First-principles data

Q: What does rev-vdW-DF2//r2SCAN+rVV10 give for the ligand transfer F* + BCl3 → Cl* + BFCl2, which hands Cl to a top Ga atom (originally bonded to 3 F and 2 O) on fluorinated β-Ga$_2$O$_3$(010) with 11.6 F/nm² (A = 1.37 nm² per surface cell) (remark: not checked against measurements; the surface is metastable, as it has a lower form)?
A: The energy of the most stable bound state found, relative to the separated reactants is -1.53 eV.